Formula, Symmetry, System, Method, Remark, Result, experiment
Al2Ga4P3As3, "P3m1, trigonal", under uniaxial strain of -0.5% in the [11-20] direction, r²SCAN+D3(BJ), -, harmonic mean of the directional hole effective masses 0.273 m_0, -
Zn2CdS2Se, "P3m1, trigonal", "(0001) biaxial strain, ε = +2.4%", mBJ, -, harmonic mean of the directional hole effective masses 0.558 m_0, -
Ga4PAs2Sb, "I-42m, tetragonal", -, DFT-PBE, doubtful: the gap is so narrow that the bands may be inverted, harmonic mean of the directional hole effective masses 0.046 m_0, -
P2O3 (diphosphorus trioxide), "Fd-3m, cubic", -, r²SCAN+D3(BJ), doubtful, harmonic mean of the directional hole effective masses 4.369 m_0, -
Zn2HgCdSe4, "P3m1, trigonal", lattice fixed to that of CdHgZn2S4, DFT-PBE, -, harmonic mean of the directional hole effective masses 0.185 m_0, -
Sn2CdMgO6, "R3, rhombohedral", under +5.4% shear between [11-20] and [0001], PBE+D3(BJ), doubtful, harmonic mean of the directional hole effective masses 2.282 m_0, -
Sn4S2SeTe, "Pm, monoclinic", "(100) biaxial strain, ε = +1%", GLLB-SC, -, harmonic mean of the directional hole effective masses 0.471 m_0, -
InSc2N3, "P-3m1, trigonal", under +3.6% shear between [0001] and [1-100], GLLB-SC, -, harmonic mean of the directional hole effective masses 0.466 m_0, -
Na2LiS3, Amm2, +2% biaxial strain in the (001) plane, DFT-PBE, -, harmonic mean of the directional hole effective masses 0.900 m_0, -
cubic perovskite lead metastannate, -, -, BLYP, doubtful, harmonic mean of the directional hole effective masses 1.587 m_0, -
TiSc2SiO7, "Cm, monoclinic", under uniaxial strain of +1% in the [100] direction, optB88-vdW, doubtful, harmonic mean of the directional hole effective masses 5.259 m_0, -
Sn2LaKO6, "P4/mmm, tetragonal", under uniaxial strain of -1.5% in the [001] direction, PBE+D3(BJ), -, harmonic mean of the directional hole effective masses 1.849 m_0, -
ferroelectric LiTaO3, R3c, -0.75% uniaxial strain along [11-20], DFT-PBE, -, harmonic mean of the directional hole effective masses 2.066 m_0; elastic strain energy 0.365 meV/atom; uniaxial stress (tension positive) -1.455 GPa, -
SnPb2SeTe2, "P-3m1, trigonal", -, DFT (LDA), doubtful, harmonic mean of the directional hole effective masses 0.104 m_0, -
Lu2Si2O7, C2/m, -, DFT-PBE, doubtful, harmonic mean of the directional hole effective masses 2.757 m_0, -
Zn5CdS3Se3, "Cm, monoclinic", -, GLLB-SC, -, harmonic mean of the directional hole effective masses 0.437 m_0, -
cubic barium tin oxide, "Pm-3m, cubic", -, DFT-PBE, doubtful, harmonic mean of the directional hole effective masses 1.013 m_0, -
ordered Sn0.5Ge0.5O2, "I4_1md, tetragonal", "biaxially strained by +3% in the (001) plane, cell otherwise fixed", DFT-PBEsol, -, "harmonic mean of the directional hole effective masses 1.461 m_0; elastic strain energy 20.26 meV/atom; average in-plane normal stress (+ tensile, − compressive) 9.556 GPa", -
HfPtS2Se2, Pm, +6.75% shear strain between [010] and [100], DFT-PBEsol, doubtful: the gap is so narrow that the bands may be inverted, harmonic mean of the directional hole effective masses 0.531 m_0, -
delafossite ScCuO2, R-3m, at 3 GPa, DFT (LDA), doubtful, harmonic mean of the directional hole effective masses 0.858 m_0, -
Cs3KRb2Cl3Br3, Cmm2, +3.6% biaxial strain in the (010) plane, DFT-PBE, doubtful, harmonic mean of the directional hole effective masses 1.731 m_0, -
Y2O2Se (yttrium oxyselenide), "P-3m1, trigonal", under uniaxial strain of -2% in the [0001] direction, LAK, -, harmonic mean of the directional hole effective masses 0.789 m_0; elastic strain energy 4.054 meV/atom; uniaxial stress (tension positive) -3.347 GPa, -
Mg2BVO6, R3, -, DFT-r2SCAN, -, harmonic mean of the directional hole effective masses 2.622 m_0, -
Au3KS2, "C2/m, monoclinic", under uniaxial strain of +2.25% in the [001] direction, DFT-PBE, doubtful, harmonic mean of the directional hole effective masses 2.074 m_0, -
ordered Cd0.5Zn0.5Te, "P-4m2, tetragonal", -, DFT-PBEsol, -, harmonic mean of the directional hole effective masses 0.161 m_0, -
I2O5 (diiodine pentoxide), "P2_1/c, monoclinic", "(010) biaxial strain, ε = -1.5%", DFT-PBEsol, doubtful, harmonic mean of the directional hole effective masses 2.736 m_0, -
AlIn3B2N6, "Cm, monoclinic", pressurized to 10 GPa, SCAN, -, harmonic mean of the directional hole effective masses 0.503 m_0, -
In3BiSeTe5, "Cm, monoclinic", -, r²SCAN+D3(BJ)-ATM, -, harmonic mean of the directional hole effective masses 0.393 m_0, -
In2GaAlS5O, Cm, -1.2% uniaxial strain along [010], optB88-vdW, -, harmonic mean of the directional hole effective masses 1.193 m_0, -
anatase TiO2, I41/amd, -2% biaxial strain in the (100) plane, GFN1-xTB (tight binding), doubtful, harmonic mean of the directional hole effective masses 1.091 m_0, "unstrained TiO2 (anatase, I41/amd): hole mass 0.8 m_e (298 K)"
Sn2S3Se, P3m1, +0.5% biaxial strain in the (0001) plane, PBE+D3(BJ), -, "harmonic mean of the directional hole effective masses 0.661 m_0; elastic strain energy 0.439 meV/atom; average in-plane normal stress (+ tensile, − compressive) 0.705 GPa", -
NbBiSr2O6, "Amm2, orthorhombic", -, DFT-r2SCAN, -, harmonic mean of the directional hole effective masses 1.526 m_0, -